Computed values

When MnTiF6 (space group Fm-3m) (-1.5% equibiaxial strain in (111)) is calculated with HSE06, the largest spin moment on one atom is 4.226 μB.
When Hf4MgC2As (space group P-6m2) is calculated with r²SCAN, the density of states within about 0.2 eV of the Fermi level is 0.515 states/eV per atom.
When MgPb3Se3Te (space group Pmm2) is calculated with HSE06, the onset of strong absorption (10 per μm) is 1.813 eV, the reflectance at 589 nm is 45.35 %, the refractive index at 589 nm is 4.896, the extinction coefficient at 589 nm is 1.037, the refractive index at 193 nm is 1.203 and the extinction coefficient at 193 nm is 1.620.
When LiLaTi2O6 (space group R3) is calculated with HSE06+BSE (remark: doubtful), the binding energy of the lowest direct exciton is 0.537 eV, the energy of the lowest bright exciton is 4.016 eV and the refractive index at 589 nm with excitons is 2.464.
When Fe5CoGa2 (space group Pbam) (uniaxial [100] strain of -0.5%) is calculated with PBEsol, the magnetic moment is 1.63 μB/atom.
When ordered Ba0.25Sr0.25Ca0.5S2 (space group P422) is calculated with PBEsol+D3 (remark: doubtful: it includes the strain energy of another functional's geometry), the formation energy is -1.67 eV/atom.
When Pd8Sn3 (space group C2/m) is calculated with SevenNet-0 (machine-learned potential) (remark: doubtful: it relaxed to a cell whose proportions differ from the given one's by over 8%), the bulk modulus is 139 GPa.
We ran PET-OMat-S (machine-learned potential) on RuFeP2 (space group P21/m) (-0.5% equibiaxial strain in (001)) and found that its energy relative to the unstrained cell is 0.701 meV/atom and its mean in-plane stress, positive in tension is -1.809 GPa.